Compound & Space group & Case & Theory & Remark & Result \\
\hline
amorphous gallium zinc oxide with an atomic Ga:Zn ratio of 2:1 & - & 24 Zn atoms, pristine structure from quench run 5 & r2SCAN & not checked against measurements; a learned potential made the glass & average initial-state Zn 1s binding energy shift of the 20 atoms coordinated by 4 O, relative to the average over all Zn atoms 0.04 eV; average initial-state Zn 1s binding energy shift of the 3 atoms coordinated by 5 O, relative to the average over all Zn atoms -0.10 eV \\
ZrSi2 (zirconium disilicide) & Cmcm & cobalt diffusing by the vacancy mechanism, replacing Si, paired with a vacancy on the Si sublattice, axis lengths c < a < b & r2SCAN & not checked against measurements & impurity–vacancy binding energy (positive if attractive) 0.93 eV \\
α-Al2O3 & R-3c & Zn on Al's site next to Zr on Al's site, in its lowest form at each charge & DD-r2SCAN & the supercell may bias an open shell's anisotropy; not checked against measurements & change in formation energy per unit tensile biaxial strain in the (001) plane for charge state -1 with the Fermi level at the valence band maximum -600 meV/%; strain sensitivity of the defect formation energy under [100] uniaxial tensile stress, signed minimum over orientations (q = -1, Fermi level at VBM) -235 meV/%; formation energy change per unit tensile strain under [100] uniaxial stress, highest value over orientations, q = -1, E_F at the valence band maximum -197 meV/% \\
amorphous gallium zinc oxide with an atomic Ga:Zn ratio of 1:1 & - & Ga atom (neighbours O at 1.84, 1.89 and 1.90 Å; H at 1.55 Å; nearest metal Ga at 2.90 Å; 1.55 Å from the defect) at an O vacancy holding one H (charge +1; as H on metal; the missing O was bonded to 3 Ga; nearest metals Ga at 1.9 Å, Ga at 2.4 Å, Ga at 2.8 Å, Zn at 2.9 Å and Zn at 3.4 Å) & LAK ΔSCF on r2SCAN geometries & not checked against measurements; a learned potential made the glass; without the cell's charged background, about 0.2 eV higher per unit of positive charge & Ga 2p core-level shift (CLS) from the mean Ga binding energy in the pristine film -0.18 eV \\
aqueous conversion of [WO2(C6H4O2)2]²⁻ (distorted octahedral, singlet, ligand bound by 4 phenolic O) to [WO2(C6H4O2)(C6H5O2)(OH)]²⁻ (octahedral, singlet, ligand bound by 3 phenolic O, protonated at phenolic O) & - & balanced by liquid water; ligand, in any protonation state: catecholate & r2SCAN-D4/SMD//B3LYP-D4 with no outer waters & not checked against measurements & change in standard Gibbs free energy at 25 °C 26.2 kJ mol⁻¹ \\
pristine Cu2O(111) & - & surface Cu atom (bonded to 2 O, and to Cl of the adsorbate; level with the adsorbate-free surface's top heavy atom) beside reacted Si2Cl6 (split into Cl4Si2 (on Cu and O) and 2 × Cl (on Cu)), coverage = 0.81/nm2 & r2SCAN ΔSCF on r2SCAN+rVV10 geometries & its lab check passed, but had no case like this; another termination may be more stable; the surface is metastable, as it has a lower form; other products may be lower; less sure for a transition metal in a compound & initial-state contribution to the Cu 2p3/2 core-level shift relative to the substrate peak -0.01 eV \\
interstitial H near the interface of orthorhombic Hf0.5Zr0.5O2(100) on amorphous SiO2 & - & 6.4 Å into the amorphous SiO2 from interface 1, bonded to 1 O at charge +1, bonded to 1 Si at charge -1 & HSE06 & one site in one model; shallow levels aren't counted; its depth differs with its charge & stable charge q for E_F at the VBM of orthorhombic Hf0.5Zr0.5O2 1 e; stable charge state with the Fermi level at the CBM of orthorhombic Hf0.5Zr0.5O2 -1 e \\
bilayer of a-Al2O3 on top of a-InGaZnO4 & - & Al atom (bonded to 4 O at 1.69 to 1.82 Å; 2.8 Å from the defect's centre; 4.0 Å into the amorphous Al2O3 from the interface) at an O vacancy with added N (charge +4; spin moment 1 μB; 1.5 Å into the amorphous Al2O3 from the interface) in a stack & PBEsol ΔSCF on HSE06 geometries & atoms' shifts narrowly missed their lab check; one small model of the interface; includes a wider rearrangement of the stack; an unsure alignment; atoms move off their sites; the frozen core made Al's shifts 12% off in test molecules & Al 2p core-level shift in the initial-state approximation, with respect to the same atom in the absence of the defect 0.99 eV; Al 2p chemical shift due to final-state effects, relative to the same atom in the defect-free system -0.03 eV \\
the transition state of the gas-phase protolysis Ti(CH3O)F3 + CH3OH → Ti(CH3O)2F2 + HF & - & singlet path & ωB97X-D3(BJ) & - & r(Ti–F) for the bond being broken 2.16 Å; Mayer bond order for the Ti-F bond being cleaved 0.40; r(H–O) for the bond being broken 1.22 Å; Mayer bond order for the H-O bond being cleaved 0.41; Ti-O distance (forming bond) 1.94 Å; Mayer bond index for the forming Ti-O bond 0.64 \\
N2H4(ads) → NH2NH(ads) + H(ads) on Mo(110) at a N(CH3)2 precoverage of 4.5 nm⁻² & - & in-plane cell area 1.12 nm² & harmonic transition-state theory on optB88-vdW//rev-vdW-DF2 & the same calculation in rev-vdW-DF2 missed its lab check on clean surfaces' barriers; the layer rearranges into a higher form than its reference, and a lower one may exist; any barrier to entering the layer is left out & log10 of the unblocked reaction probability per gas-surface encounter at 300 °C (no blocking by the layer) -1.1 \\
a shorted capacitor of tetragonal (P4mm) BaTiO3 (001) on SrO-ended SrRuO3(001) and under Ir(001) & - & 17 cation planes thick, ending in TiO2, cubic perovskite SrRuO3 and fcc Ir strained to fit the film, abrupt single-domain model, polarized away from the top interface & LDA on r2SCAN+rVV10 geometries & not checked against measurements; sensitive to spin; a band edge is near the Fermi level in r2SCAN+rVV10, so carriers may spill into the film & electric field across the film thickness (negative when opposing the polarisation) -1.0 MV/cm \\
MoP (molybdenum phosphide) & P-6m2 & osmium substituting for phosphorus (Os_P) & optB86b-vdW on r2SCAN geometries & not checked against measurements & heat of solution of osmium (references: bulk Os and bulk P) 4.96 eV \\